1. monoclinic GaNbNi₄ in C2/m: DFT-r2SCAN Fermi-level density of states 0.67 per eV per atom
2. monoclinic PtSn₃Sr₃ in C2/m: DFT-r2SCAN Fermi-level density of states 0.33 per eV per atom
3. trigonal Al₃La₉N₂ in P3̄m1: DFT-r2SCAN Fermi-level density of states 0.60 per eV per atom
4. orthorhombic N₂ScZr₂ in Immm: DFT-r2SCAN Fermi-level density of states 0.57 per eV per atom